Computed values

1. wurtzite-structure AlN containing 16.7 at.% beryllium and 16.7 at.% silicon relative to total cations, relaxed lattice parameters and positions (zero stress), one Al32Be8Si8N48 SQS, no configurational averaging: r2SCAN+rVV10 (remark: the same calculation in HSE06 missed its lab check) calculated band gap (counting any defect levels) 4.4 eV
2. gaseous Ru(C2H4)(CO), name: carbonyl(ethylene)ruthenium: CCSD(T)//ωB97X-D3(BJ) (remark: not checked against measurements; a ground state's spin is unsure) ionization energy without geometry relaxation 7.20 eV, adiabatic ionization energy 7.12 eV, EA_vert 0.70 eV, EA_adiab 1.17 eV